Calculated properties

formula & system & functional & remark & result \\
\hline
bare (111) face of copper & reaction [C4H9S]* + Ru(EtCp)(NC4H4) → EtCp* + [C4H9S]Ru(NC4H4) (Ru(EtCp)(NC4H4) = (ethylcyclopentadienyl)(pyrrolyl)ruthenium) at a full inhibitor layer of butanethiol (bound by BuSH → C4H9S* + ½ H2; 6.1 per nm²), less one molecule per cell,, surface cell area 1.48 nm², p = 10 Pa & transition-state theory on optB88-vdW//r²SCAN+rVV10 & not checked against measurements; an inhibitor lifts off the surface, over an unknown barrier; an unconfirmed saddle; includes a rearrangement of the surface; the top may be a constrained point on the way into the layer; with estimated vibrations & log10 of the net rate per site in s⁻¹, ignoring competing reactions (150 °C) -27.2; log10 of the net rate per site in s⁻¹, ignoring competing reactions (250 °C) -21.1; log10 of the net rate per site in s⁻¹, ignoring competing reactions (350 °C) -17.1 \\
amorphous HfO₂ surface with an OH density of 6.7 nm⁻² & reaction O-H* + LaCp3 → O-La(C5H5)2* + CpH (LaCp3 = tris(cyclopentadienyl)lanthanum), surface cell area 1.19 nm², p = 10 Pa & transition-state theory on ωB97M-V//r²SCAN+rVV10 & r2SCAN+rVV10 missed its lab check on sticking probabilities; one patch of a glass that a learned potential made & log10 of the net rate per site in s⁻¹, ignoring competing reactions (150 °C) 4.1; log10 of the net rate per site in s⁻¹, ignoring competing reactions (250 °C) 4.1; log10 of the net rate per site in s⁻¹, ignoring competing reactions (350 °C) 4.1; log10 of the net rate per site in s⁻¹, ignoring competing reactions (450 °C) 4.0 \\
amorphous SiO2 with 4.1 OH per nm² & reaction O-H* + Ru(tmm)(CO)3 → O-Ru(CO)3(tmm·H)* (Ru(tmm)(CO)3 = tricarbonyl(trimethylenemethane)ruthenium) at a full inhibitor layer of (dimethylamino)dimethyl(3,3,3-trifluoropropyl)silane (bound by SiMe2(C2H4CF3)(NMe2) + H* → SiC5H10F3* + C2H7N; 2.1 per nm²), less one molecule per cell,, 1.45 nm² cell, gas at 10 Pa & transition-state theory on ωB97M-V//r²SCAN+rVV10 & not checked against measurements; one patch of a glass that a learned potential made; the product can fall back, so it assumes a further step that takes 1 s; the slab has a lower form; with estimated vibrations & log10 of the net rate per site in s⁻¹, ignoring competing reactions (150 °C) -9.5; log10 of the net rate per site in s⁻¹, ignoring competing reactions (250 °C) -8.1; log10 of the net rate per site in s⁻¹, ignoring competing reactions (350 °C) -8.5 \\
TiN(111), with a full layer of O in the places of the next N, and H on one O in three, carrying the product of Ru(chd)(CO)3 → Ru(chd)(CO)2* + CO & reaction Ru(chd)(CO)2* + H2 → Ru(chd)(CO)(H2)* + CO, surface cell area 0.93 nm², p = 10 Pa & transition-state theory on optB88-vdW//r²SCAN+rVV10 & not checked against measurements; the ligand could probably leave far faster unaided; the saddle may be that of another motion; with estimated vibrations & log10 of the net rate per site in s⁻¹, ignoring competing reactions (150 °C) -16.3; log10 of the net rate per site in s⁻¹, ignoring competing reactions (250 °C) -12.7; log10 of the net rate per site in s⁻¹, ignoring competing reactions (350 °C) -10.2; log10 of the net rate per site in s⁻¹, ignoring competing reactions (450 °C) -8.4 \\
bare W(110) & reaction C4H9S* + NH3 → BuSH + NH2* at a full inhibitor layer of butanethiol (bound by BuSH → C4H9S* + ½ H2; 6.1 per nm²), 1.48 nm² cell, gas at 10 Pa & transition-state theory on optB88-vdW//r²SCAN+rVV10 & r2SCAN+rVV10 missed its lab check on layers' densities and losses; includes a rearrangement of the surface; the loss may only thin the layer & log10 of the net rate per site in s⁻¹, ignoring competing reactions (150 °C) -13.6; log10 of the net rate per site in s⁻¹, ignoring competing reactions (250 °C) -10.6; log10 of the net rate per site in s⁻¹, ignoring competing reactions (350 °C) -8.7; log10 of the net rate per site in s⁻¹, ignoring competing reactions (450 °C) -7.3 \\
bare (0001) face of ruthenium & reaction [C3H4F3S]* + Ru(EtCp)2 → EtCp* + [C3H4F3S]Ru(EtCp) (Ru(EtCp)2 = bis(ethylcyclopentadienyl)ruthenium) at a full inhibitor layer of CF3C2H4SH (bound by CF3C2H4SH → C3H4SF3* + ½ H2; 5.7 per nm²), surface cell area 1.57 nm², p = 10 Pa & transition-state theory on optB88-vdW//r²SCAN+rVV10 & not checked against measurements; an inhibitor lifts off the surface, over an unknown barrier; from a constrained structure, not a true saddle; includes a rearrangement of the surface; its electronic state is in doubt; the final products' energy is unknown; the top may be a constrained point on the way into the layer; with estimated vibrations & log10 of the net rate per site in s⁻¹, ignoring competing reactions (150 °C) -78.0; log10 of the net rate per site in s⁻¹, ignoring competing reactions (250 °C) -63.4; log10 of the net rate per site in s⁻¹, ignoring competing reactions (350 °C) -53.5 \\
amorphous Al₂O₃ surface with an OH density of 7.2 nm⁻² & reaction O-H* + ZnEt2 → O-ZnEt* + C2H6 (ZnEt2 = diethylzinc) at a full inhibitor layer of (dimethylamino)trimethylsilane (bound by SiMe3(NMe2) + H* → SiC3H9* + C2H7N; 2.7 per nm²), surface cell area 1.11 nm², p = 10 Pa & transition-state theory on ωB97M-V//r²SCAN+rVV10 & not checked against measurements; one patch of a glass that a learned potential made; the slab has a lower form; with estimated vibrations & log10 of the net rate per site in s⁻¹, ignoring competing reactions (150 °C) -0.7; log10 of the net rate per site in s⁻¹, ignoring competing reactions (250 °C) -0.7; log10 of the net rate per site in s⁻¹, ignoring competing reactions (350 °C) -0.7 \\
amorphous MoO3 with 4.1 OH per nm² (a model of molybdenum's native oxide), carrying the product of MoOCl4 → MoOCl3* + Cl* & reaction MoOCl3* + H2 → MoHOCl2* + HCl, 1.46 nm² cell, gas at 10 Pa & transition-state theory on optB88-vdW//r²SCAN+rVV10 & not checked against measurements; a higher saddle may lie on the way; a lower path may exist; one patch of a glass that a learned potential made; the precursor's own reaction is doubtful & log10 of the net rate per site in s⁻¹, ignoring competing reactions (150 °C) -14.9; log10 of the net rate per site in s⁻¹, ignoring competing reactions (250 °C) -11.6; log10 of the net rate per site in s⁻¹, ignoring competing reactions (350 °C) -9.3; log10 of the net rate per site in s⁻¹, ignoring competing reactions (450 °C) -7.7 \\
Cu2O(100) with 5.6 bridging OH per nm² (a model of copper's native oxide), carrying the product of O-H* + RuCpEt(CO)2 → O-RuEt(CO)2* + CpH & reaction RuEt(CO)2* + H2 → RuH(CO)2* + C2H6, 1.43 nm² cell, gas at 10 Pa & transition-state theory on rev-vdW-DF2//r²SCAN+rVV10 & not checked against measurements; a higher saddle may lie on the way; its electronic state is in doubt; the path was followed in a higher electronic state; the precursor's own reaction is doubtful & log10 of the net rate per site in s⁻¹, ignoring competing reactions (150 °C) -10.5; log10 of the net rate per site in s⁻¹, ignoring competing reactions (250 °C) -8.0; log10 of the net rate per site in s⁻¹, ignoring competing reactions (350 °C) -6.3; log10 of the net rate per site in s⁻¹, ignoring competing reactions (450 °C) -5.1 \\
bare cubic TaN(100), distorted & reaction [C2H5O]* + HfCl4 → Cl* + [C2H5O]HfCl3 at a full inhibitor layer of ethanol (bound by EtOH → C2H5O* + ½ H2; 7.8 per nm²), 1.54 nm² cell, gas at 10 Pa & transition-state theory on rev-vdW-DF2//r²SCAN+rVV10 & not checked against measurements; a structure isn't fully relaxed; from a constrained structure, not a true saddle; its electronic state is in doubt; the final products' energy is unknown; the ideal slab's distortion is peculiar to this cell; with estimated vibrations & log10 of the net rate per site in s⁻¹, ignoring competing reactions (150 °C) -57.6; log10 of the net rate per site in s⁻¹, ignoring competing reactions (250 °C) -46.8; log10 of the net rate per site in s⁻¹, ignoring competing reactions (350 °C) -39.5 \\